PBEsol on HSE06 geometries predicts that the vacancy-silver pair (V$_{Zn}$–Ag$_{Zn}$) in B4 OZn (charge -2, spin 1/2, about Cs symmetry, nucleus: Ag with 4 O at 1.97 to 2.39 Å, part of the defect and with the most spin) (remark: transition-metal guests' couplings missed their lab check; the orbital term is left out, and may be large) has an isotropic ¹⁰⁷Ag hyperfine coupling a of -163 MHz and an axial ¹⁰⁷Ag hyperfine coupling b (A∥ = a + 2b) of -20.7 MHz. DD-PBE0 on HSE06 geometries gives silver substituting for silicon (Ag$_{Si}$) in α-quartz O$_2$Si (charge +1, spin 1, about C1 symmetry, nucleus: Ag with 4 O at 1.89 to 2.23 Å, part of the defect, 2.23 Å from the atom with the most spin) (remark: transition-metal guests' couplings missed their lab check; a lower, rearranged state exists; may be spin-contaminated; the orbital term is left out, and may be large) an isotropic ¹⁰⁷Ag hyperfine coupling a of 17.1 MHz and an axial ¹⁰⁷Ag hyperfine coupling b (A∥ = a + 2b) of 3.28 MHz.